Calculated properties

When B on Ga's site next to a vacancy of Ga in zinc-blende GaAs (F-43m) (charge 0, spin 3/2, about Cs symmetry, nucleus: As with 4 Ga at 2.45 to 2.47 Å, 7.27 Å from the atom with the most spin, mean of 2 alike) is calculated with PBEsol on HSE06 geometries (remark: the ground state is unsure; not a gapped ground state in this method; the isotropic part lacks core polarization; in a test radical the isotropic part was over 25% off the all-electron value), the isotropic ⁷⁵As hyperfine coupling a is 11.3 MHz and the axial ⁷⁵As hyperfine coupling b (A∥ = a + 2b) is 5.09 MHz.